Simulation summary

WMoS2Te2 [P-6m2], -0.8% biaxial strain in the (10-10) plane; LDA; ΔE vs. the undeformed cell 1.111 meV atom⁻¹; average in-plane stress (tensile positive) -0.976 GPa
Bi3SbSe3Te3 [#8], (001) plane strained biaxially by +3%; PBEsol; ΔE vs. the undeformed cell 8.145 meV atom⁻¹; average in-plane stress (tensile positive) 1.388 GPa
Al6Sb5As [#6], uniaxial strain ∥ [100]: +3%; PET-MAD-S 1.6 (machine-learned potential); ΔE vs. the undeformed cell 6.264 meV atom⁻¹; uniaxial stress (+ tensile, − compressive) 2.370 GPa
In4Se3S [R3m], -0.8% biaxial strain in the (0001) plane; r2SCAN+D3(BJ) (remark: doubtful: it includes the strain energy of another functional's geometry); ΔE vs. the undeformed cell -0.243 meV atom⁻¹
rosiaite-type SrSb2O6, (0001) plane strained biaxially by -1.2%; RPBE; ΔE vs. the undeformed cell 3.646 meV atom⁻¹; average in-plane stress (tensile positive) -3.093 GPa
Mg5ZnO6 [Cmmm], +0.5% biaxial strain in the (001) plane; LDA; ΔE vs. the undeformed cell 0.478 meV atom⁻¹; average in-plane stress (tensile positive) 1.629 GPa
wurtzite AlSb, +2.4% (11-20) biaxial strain, out-of-plane dimension fixed; PBE; ΔE vs. the undeformed cell 12.30 meV atom⁻¹; average in-plane stress (tensile positive) 2.615 GPa
InGaAlSb3 [#44], +2% (100) biaxial strain, out-of-plane dimension fixed; PET-OMat-S (machine-learned potential); ΔE vs. the undeformed cell 7.775 meV atom⁻¹; average in-plane stress (tensile positive) 1.852 GPa
ordered Si0.5Ge0.5 [#8], (001) plane strained biaxially by +1.2%; SevenNet-0 (machine-learned potential); ΔE vs. the undeformed cell 2.270 meV atom⁻¹; average in-plane stress (tensile positive) 1.364 GPa
ordered Ta0.4Nb0.6N [#187], -2.25% (0001) biaxial strain, out-of-plane dimension fixed; r2SCAN; ΔE vs. the undeformed cell 30.61 meV atom⁻¹; average in-plane stress (tensile positive) -21.18 GPa
BiAsSe2Te, two-dimensional (2D) nanosheet, ε_biax = +1% in plane; PET-OMAD-S (machine-learned potential); ΔE vs. the undeformed cell 1.211 meV atom⁻¹; average in-plane stress σ2D (+ tensile, − compressive) 0.679 N/m
Sn2SiGe3 [#8], uniaxial strain ∥ [010]: +0.5%; PET-OMAD-S (machine-learned potential); ΔE vs. the undeformed cell 0.141 meV atom⁻¹; uniaxial stress (+ tensile, − compressive) 0.350 GPa